DFT results

Crystal & System & Functional & Remark & Core-level Ir 4f7/2 binding energy (from the Fermi level, calibrated to one measured line) [eV] & Core-level Ir 4f7/2 binding-energy shift (relative to the substrate's own line) [eV] & Initial-state part of the Ir 4f7/2 shift (relative to the substrate's own line) [eV] & Final-state (screening) part of the Ir 4f7/2 shift (relative to the substrate's own line) [eV] \\
\hline
adsorbate-free Ir(111) & surface Ir atom (bonded to 9 Ir, and to O of the adsorbate; 0.1 Å above the adsorbate-free surface's top heavy atom; one of 3 alike) beside intact adsorbed Ti(OMe)4, coverage 0.98 per nm² & r2SCAN ΔSCF on r2SCAN+rVV10 geometries & its lab check passed, but had no case like this & 60.70 & -0.11 & -0.14 & 0.03 \\